Computed values

Calculations on MgMnSe2 (space group Cm) with rev-vdW-DF2 (remark: not the ground state) yield a largest local magnetic moment (spin contribution) of 4.286 μB.
With SCAN+rVV10, we obtain for MnO (space group Cmc21) a largest local magnetic moment (spin contribution) of 4.253 μB. Experimentally, MnO (Fm-3m) has an ordered moment of 4.8 μB (for Mn).
With SCAN+rVV10, we obtain for MnCr2Se4 (space group P-1) a largest local magnetic moment (spin contribution) of 4.193 μB.
With r²SCAN, we obtain for La2CrNiO6 (space group R-3) a largest local magnetic moment (spin contribution) of 1.977 μB.